Within HSE, a (100) slab of tetragonal Au$_{3}$In$_{4}$Sn$_{2}$ in I$\bar{4}$m2 (9.3 Å film) (remark: doubtful: it includes the strain energy of another functional's geometry) is found to have a surface formation energy of 0.57 J/m². Within r²SCAN, a (10$\bar{1}$0) slab of hexagonal CoSn in P6$_{3}$/mmc (6.7 Å film) is found to have a surface formation energy of 1.35 J/m². A (100) slab of tetragonal BeBr$_{4}$Cu$_{2}$ in I$\bar{4}$2m (11.2 Å film) was studied in DFT-LDA (remark: doubtful: it includes the strain energy of another functional's geometry), where its surface formation energy equals 0.21 J/m². A (101) slab of tetragonal Li$_{4}$SSe in P4/mmm (10.0 Å film) was studied in vdW-DF2 (remark: doubtful: it includes the strain energy of another functional's geometry), where its surface formation energy equals 0.36 J/m². Within OFR2, a (010) slab of orthorhombic Al$_{5}$Co$_{6}$Ga in Cmmm (12.0 Å film) (remark: doubtful: it includes the strain energy of another functional's geometry) is found to have a surface formation energy of 2.32 J/m². The (11-20) surface of CoCuAl5 in R3m (7.0 Å film) was studied in EAM (force field), where its surface formation energy equals 1.26 J/m². The (11-20) surface of Sr2NiCu in R3m (6.2 Å film) was studied in GGA-PBEsol, where its surface formation energy equals 0.76 J/m². Within rev-vdW-DF2, a (110) slab of cubic AuCu in Pm$\bar{3}$m (10.8 Å film) (remark: doubtful: it includes the strain energy of another functional's geometry) is found to have a surface formation energy of 1.32 J/m². A (110) slab of tetragonal Cu$_{2}$MoNi in P4mm (5.5 Å film) was studied in MS-PBEl (remark: doubtful: it includes the strain energy of another functional's geometry), where its surface formation energy equals 2.32 J/m². Within HSEsol, a (100) slab of tetragonal CuTaTi in P4/nmm (8.0 Å film) (remark: doubtful: it includes the strain energy of another functional's geometry) is found to have a surface formation energy of 2.45 J/m². Within HSE, a (010) slab of orthorhombic InRh$_{2}$Y$_{2}$ in Immm (8.7 Å film) (remark: doubtful: it includes the strain energy of another functional's geometry) is found to have a surface formation energy of 1.49 J/m². Within HSE03, a (110) slab of monoclinic CoNi$_{2}$Sn$_{4}$ in C2/m (7.6 Å film) (remark: doubtful: it includes the strain energy of another functional's geometry) is found to have a surface formation energy of 1.26 J/m². A (100) slab of monoclinic BrHORb$_{2}$ in P2$_{1}$/m (13.1 Å film) was studied in GGA-PBEsol, where its surface formation energy equals 0.17 J/m². The (110) surface of Ag3In2Sn2 in C2/m (9.0 Å film) was studied in HSE (remark: doubtful: it includes the strain energy of another functional's geometry), where its surface formation energy equals 0.40 J/m². Within SevenNet-l3i5 (machine-learned potential), the (010) surface of Ru3Pt2Ni in Cm (6.8 Å film) is found to have a surface formation energy of 2.19 J/m². The (11-20) surface of Pb3Sn2S2Se3 in R3m (8.4 Å film) was studied in HSE (remark: doubtful: the cells may differ in a second way, such as a distortion that only some of them made, so their differences needn't come from the stated change), where its surface formation energy equals 0.16 J/m². A (100) slab of tetragonal Ga$_{2}$YZn$_{2}$ in I4/mmm (8.1 Å film) was studied in vdW-DF3-opt2 (remark: doubtful: it includes the strain energy of another functional's geometry), where its surface formation energy equals 1.15 J/m². Within r²SCAN, a (110) slab of tetragonal InIr$_{4}$Sc$_{5}$ in P4/mmm (6.6 Å film) is found to have a surface formation energy of 1.75 J/m². A (001) slab of tetragonal In$_{2}$IrO$_{6}$ in P4$_{2}$/mnm (19.7 Å film) was studied in GGA-PBEsol (remark: doubtful), where its surface formation energy equals 1.62 J/m². The (110) surface of MnCo4Pd in P2/m (6.6 Å film) was studied in GGA-PBEsol, where its surface formation energy equals 2.47 J/m². A (110) slab of orthorhombic B$_{2}$NP in Pmc2$_{1}$ (12.5 Å film) was studied in GGA-PBEsol, where its surface formation energy equals 0.59 J/m². A (010) slab of orthorhombic Co$_{2}$S$_{2}$Sc$_{7}$ in Imm2 (13.5 Å film) was studied in HSE12s (remark: doubtful: it includes the strain energy of another functional's geometry), where its surface formation energy equals 1.86 J/m². Within GGA-PBEsol, a (100) slab of tetragonal Br$_{2}$CsF$_{2}$Rb in I4mm (10.4 Å film) is found to have a surface formation energy of 0.22 J/m². Within DFT-LDA, a (110) slab of tetragonal MgPd$_{2}$Zr in P4/mmm (9.1 Å film) (remark: doubtful: it includes the strain energy of another functional's geometry) is found to have a surface formation energy of 1.44 J/m². A (100) slab of tetragonal Ga$_{3}$Ta$_{5}$ in I4/mcm (10.2 Å film) was studied in r²SCAN, where its surface formation energy equals 2.77 J/m². Within GGA-PBEsol, a (11$\bar{2}$0) slab of rhombohedral GaHgSbTe in R3m (6.6 Å film) is found to have a surface formation energy of 0.34 J/m². A (111) slab of L12 In$_{3}$Yb (7.9 Å film) was studied in DFT-LDA (remark: doubtful: it includes the strain energy of another functional's geometry), where its surface formation energy equals 0.84 J/m². Within r²SCAN+SOC, a (001) slab of monoclinic Mo$_{2}$Nb$_{6}$Ta in C2/m (9.2 Å film) (remark: doubtful: it includes the strain energy of another functional's geometry) is found to have a surface formation energy of 2.53 J/m². Within SevenNet-0 (machine-learned potential), a (11$\bar{2}$0) slab of rhombohedral Al$_{4}$CoRhRu$_{2}$ in R3m (4.2 Å film) is found to have a surface formation energy of 2.08 J/m². A (110) slab of tetragonal Al$_{2}$Co$_{3}$Mo in P4/mmm (7.7 Å film) was studied in EAM (force field), where its surface formation energy equals 1.65 J/m². A (100) slab of tetragonal Au$_{4}$Pd$_{3}$Y in I4/mmm (10.2 Å film) was studied in HSE12 (remark: doubtful: it includes the strain energy of another functional's geometry), where its surface formation energy equals 1.14 J/m². Within PET-MAD-S 1.6 (machine-learned potential), the (110) surface of Hf2C in Fd-3m (8.1 Å film) is found to have a surface formation energy of 2.80 J/m².